DFT results

SrCa2F6 in I4/mmm, no. 139; r2SCAN; ΔE(VB1–VB2) 0.00 eV
Cs2NaLiTe2 in Ibam, no. 72; r2SCAN+rVV10; ΔE(VB1–VB2) 0.00 eV
Cs2TiSnO4 in Pmmn, no. 59; r2SCAN; ΔE(VB1–VB2) 0.00 eV
NaTlBaCl6 in P312; r2SCAN+rVV10; ΔE(VB1–VB2) 0.00 eV
In(NH3)3Cl3 in P-1, no. 2; r2SCAN+rVV10; ΔE(VB1–VB2) 0.00 eV
CsTlHgCl4 in P21/m, no. 11; r2SCAN+rVV10; ΔE(VB1–VB2) 0.00 eV
C15H9NO2 in P-1, no. 2; r2SCAN+rVV10; ΔE(VB1–VB2) 0.01 eV
NaCuCdS2 in P3m1, no. 156; r2SCAN; ΔE(VB1–VB2) 0.00 eV
TlNdSe2 in R-3m, no. 166; r2SCAN+rVV10; ΔE(VB1–VB2) 1.03 eV
vacancy-ordered double perovskite Rb2HfCl6 in Fm-3m; r2SCAN+rVV10; ΔE(VB1–VB2) 0.00 eV
C17H18N2O in P21; r2SCAN+rVV10; ΔE(VB1–VB2) 0.00 eV
Ca2In2O5 in Pnma; r2SCAN; ΔE(VB1–VB2) 0.00 eV